Crystal, Case, Theory, Remark, Result
MoCl5(ads) on Si-terminated t-MoSi2(112) (Cl precoverage = 4.8 nm⁻²), lateral cell area: 1.24 nm², rev-vdW-DF2, "the surface itself rearranges; the layer rearranges into a higher form than its reference, and a lower one may exist; it may split as it lands", closest Mo(ads)–Si(surf) contact 2.42 Å; shortest bond between an Mo atom of the adsorbate and an Mo atom of the surface 3.26 Å; closest Cl(ads)–Si(surf) contact 2.23 Å; closest Cl(ads)–Mo(surf) contact 2.55 Å; longest Mo-Cl bond length in the adsorbate 2.51 Å
"MoI4* on Si-precovered Mo(110), 10.7 Si nm⁻²", lateral cell area: 1.12 nm², rev-vdW-DF2, an adsorbed state may be short-lived, closest Mo(ads)–Si(surf) contact 2.49 Å; shortest bond between an Mo atom of the adsorbate and an Mo atom of the surface 3.44 Å; closest I(ads)–Si(surf) contact 2.57 Å; longest Mo-I bond length in the adsorbate 2.96 Å
MoHCp2 adsorbed on Si-terminated Mo5Si3(110), -, rev-vdW-DF2, -, closest Mo(ads)–Si(surf) contact 2.58 Å; shortest bond between an Mo atom of the adsorbate and an Mo atom of the surface 3.41 Å; closest C(ads)–Mo(surf) contact 2.21 Å; closest H(ads)–Mo(surf) contact 1.95 Å; longest Mo-C bond length in the adsorbate 2.48 Å; maximum C-C bond length within the adsorbate 1.51 Å